DFT results

r²SCAN (our DFT code, on a learned potential's structure, mesh ang: 32) gives the Ru grain boundary on (11-24) with interstitial hole 2 occupied by O a per-defect segregation energy of -1.26 eV. HSE06 (CP2K, on relaxed structures, arrangements: 3, auxiliary basis: admm-tzp, force limit: 0.015) gives the Ge jump along Si(0)-Si(2+)-O in model A of the SiO2/Si(001) interface (entry 38, with Si-Si bond length 2.34 Å and Si-O-Si bond angle 143°) an E_form vs. the atom in crystalline Si of 4.94 eV. HSE06 (VASP, unrelaxed, k points: 2) gives Al_Ge at the a-Ti0.50(Si,Ge)0.50/Si0.5Ge0.5 interface (layer 1, site 4, neighbors: 3 Ti + 2 Ge + 1 Si, sample 9) a segregation energy relative to the bulk of -0.62 eV and a ΔSBH for electrons of 0.263 eV. the mean of r²SCAN and BEEF-vdW predicts that oxygen on a monolayer of Re on Ru on Re(0001) at -1% strain has a ΔE_ads(O, θ = 1/4 ML) of -3.49 eV, an O–surface stretching frequency at 1/4 ML of 537 1/cm and a ΔE_swap of the top two layers with O adsorbed of 0.12 eV per atom. a tunnelling model on HSE06 + spin-orbit coupling predicts that the Ga-doped a-Ti0.33(Si,Ge)0.67/Si0.5Ge0.5 contact (sample 3, dopant on Ge site 6 of the film, next to 3 Ti, 1 Ge and 2 Si) has a log10 of the specific contact resistance in Ω cm² of -8.78. kinetic Monte Carlo on r²SCAN (VASP) predicts that O_ads on Co(0001) (O2 dose 30 L, dosing temperature 200 K) has an O_ads coverage of 0.35 ML. the mean of r²SCAN and BEEF-vdW predicts that chemisorbed O on 1 ML W/Mo(110) strained by -2% has a ΔE_ads(O, θ = 1/4 ML) of -3.99 eV, an adsorption energy of oxygen on increasing the coverage from 1/4 to 1/2 ML of -3.90 eV, an incremental adsorption energy of O from 1/2 to 1 ML coverage of -3.40 eV, a work function at 1/4 ML relative to the clean surface of -0.07 eV, an O–surface stretching frequency at 1/4 ML of 519 1/cm and a ΔE_swap of the top two layers with O adsorbed of -0.12 eV per atom. kinetic Monte Carlo on BEEF-vdW (VASP) predicts that oxygen on W(110), after 1.35 L of O2 at 350 K has an O_ads coverage of 0.30 ML. HSE06 + spin-orbit coupling predicts that the selenium dopant replacing silicon at film site 13, next to 6 Ti and 1 Si atoms, in sample 8 of an amorphous Ti0.50Si0.50 contact to silicon has a segregation energy relative to the bulk of -2.10 eV and a ΔSBH for electrons of 0.039 eV. DFT-HSE06 predicts that P migration along Se-Si¹⁺-O with Se on the Si⁰ site at the Si(110)/SiO2 interface under -1.2% strain (model A, entry 27, Si-Si bond length 2.33 Å, Si-O-Si angle 143°) has an E_mig of 1.71 eV. DFT-r2SCAN predicts that Sn for Si in plane 1 (site 2, with 2 Ti and 2 Si as neighbours) at a contact of amorphous Ti0.50Si0.50 on Si, sample 10 has an added volume ΔV from the dopant of 5.99 Å3, a remaining energy difference once the dopant is removed of 0.00053 eV and an absolute value of the volume change that persists after the dopant is removed of 0.13 Å3. r²SCAN (our DFT code) gives O/Re/Tc/Re(0001) at -2% strain a ΔE_ads(O, θ = 1/4 ML) of -3.71 eV and a work function at 1/4 ML relative to the clean surface of 0.22 eV. r²SCAN (our DFT code, on a learned potential's structure, mesh ang: 28, transmission mesh ang: 130) gives the Ru (10-13) grain boundary with C segregated to interstitial sites 1 and 2 a resistance-area product of 0.733 fΩ m². DFT-HSE06 gives B hopping along Si¹⁺-Si³⁺-O at a Si(001)/SiO2 interface, model A (entry 6: Si-Si 2.38 Å, Si-O-Si 134°) with charge +1 an E_form vs. the atom in crystalline Si and a host of equal charge of 1.94 eV, a ΔE of the hop of 0.170 eV and an E_mig of 1.01 eV. DFT-r2SCAN predicts that substitutional Ga on Si site 2 (3 Co and 4 Si neighbors) in layer 1 of the a-Co0.50Si0.50/Si interface (sample 1) has an added volume ΔV from the dopant of 1.02 Å3, a remaining energy difference once the dopant is removed of 8e-05 eV and an absolute value of the volume change that persists after the dopant is removed of 0.21 Å3. HSE06 (VASP, on relaxed structures, hybrid on mesh: True) gives arsenic diffusing across Si³⁺–O–Si⁴⁺ bridge 1 (∠Si–O–Si = 115°) in amorphous SiO2 containing an oxygen vacancy and strained by -0.1% an E_form vs. the atom in crystalline Si of 2.49 eV.